The (100) surface plane of epsilon-Ag₃Sn (space group Pmmn) (7.2 Å thick film) was studied in PET-OMat-S (machine-learned potential), where its E_surf equals 0.55 J/m^2.

Within r²SCAN+SOC, a neutral Ge vacancy defect (Vac_Ge) in rhombohedral CaCdZn₄Ge₂ (space group R-3m) (supercell size: 32 atoms) is found to have a density of states within about 0.4 eV of the Fermi energy of 0.304 states/eV per atom.

The (11-20) surface of PdGa2Al2Ge (space group R3m) (6.4 Å film) was studied in GGA-PBEsol, where its E_surf equals 0.94 J/m^2.

A freestanding sheet of trigonal H₂CdO₂ (space group P-3m1) (2-layer slab) was studied in r2SCAN meta-GGA, where its ionization potential equals 4.57 eV.